Relaxed structures from a DFT study of the aqueous cleavage of the Si-H bond of SiH2(OH)-H by water; 3 further explicit waters

They can include metastable forms and fragments. Learned potentials proposed many of the starting structures.

The reactants' complex (12 H, 5 O and 1 Si atoms, singlet), relaxed in B3LYP-D4 in a continuum of water:
18
pbc="F F F"
O -0.962 -1.257 -0.054
Si -2.421 -1.678 0.604
H -2.378 -3.053 1.165
O 1.958 1.527 1.261
O -0.58 0.462 -2.142
O 1.232 2.301 -1.251
O 1.148 -1.047 1.516
H -0.726 -0.191 -1.414
H -3.409 -1.618 -0.496
H -2.816 -0.74 1.685
H 1.716 1.835 0.349
H 2.917 1.65 1.325
H -0.24 -0.059 -2.885
H 0.566 1.653 -1.596
H -0.153 -1.198 0.54
H 0.779 3.158 -1.257
H 1.871 -1.625 1.227
H 1.499 -0.121 1.424

The products' complex (12 H, 5 O and 1 Si atoms, singlet), relaxed in B3LYP-D4 in a continuum of water:
18
pbc="F F F"
O -1.496 -1.497 0.786
Si -1.134 -0.455 2.009
H -0.34 1.016 -2.88
O 2.183 0.107 -0.095
O 0.31 -1.581 -1.269
O 0.5 2.262 0.059
O -1.368 1.126 1.626
H -0.863 -1.569 0.03
H -2.084 -0.764 3.096
H 0.277 -0.661 2.425
H 1.583 -0.561 -0.498
H 2.331 -0.207 0.81
H 0.578 -2.458 -1.589
H -0.031 -1.116 -2.051
H 1.154 1.522 -0.027
H 0.145 2.383 -0.835
H -1.049 0.877 -2.637
H -0.697 1.576 1.042

An intermediate (12 H, 5 O and 1 Si atoms, singlet), relaxed in B3LYP-D4 in a continuum of water:
18
pbc="F F F"
O -1.962 -0.296 -1.307
Si -0.402 0.681 -1.422
H -0.763 1.436 -0.178
O 2.313 0.295 0.707
O 1.292 1.425 -1.396
O -1.429 -1.735 0.817
O 0.576 -0.854 2.056
H -2.753 0.253 -1.189
H 0.296 -0.635 -1.451
H -0.784 1.346 -2.702
H 1.309 -0.363 1.437
H 2.973 -0.346 0.399
H 1.287 2.389 -1.294
H 1.963 0.766 -0.131
H -2.196 -1.765 1.409
H -1.717 -1.19 0.009
H 0.266 -0.212 2.718
H -0.267 -1.192 1.517
